## surface obtained by adding 1.5 F atoms per nm² to bare Cu(111), recoil ejection of CuF from the surface, kick along the outward normal to the group CuF as a whole with ligands that it shared with its neighbours, which has 9 Cu-Cu and 2 F-Cu bonds to the surface and whose Cu lies 1.40 Å below the highest atom, 0.66 nm² cell at 0 K, one trajectory after a recoil of 5.423 eV
r2SCAN molecular dynamics results
remark: may be off, as the trajectory didn't conserve energy well
surface-normal KE of CuF at 144.79 fs: 1.11 eV